Calculated properties

crystal, space group, system, method, result
(10-10)-oriented trigonal PdNiSn2 surface, No. 164, 13.9 Å thick film, DFT-HSE06, DOS near E_F (about ±0.2 eV) 0.396 states/eV per atom
(1 0 1)-oriented tetragonal Co2PtAl3 surface, No. 123, 10.7 Å thick film, DFT-HSE06, DOS near E_F (about ±0.2 eV) 0.213 states/eV per atom
FePdP, P4/nmm, "(100) surface, 9.0 Å film", r2SCAN+rVV10, DOS near E_F (about ±0.2 eV) 0.555 states/eV per atom; spin polarisation of the electronic states near the Fermi level -43.47 %; highest spin magnetic moment among all atomic sites 2.472 μ_B
(1 0 0)-oriented tetragonal Ag8Sb surface, No. 139, 17.4 Å thick film, r2SCAN+SOC, DOS near E_F (about ±0.2 eV) 0.314 states/eV per atom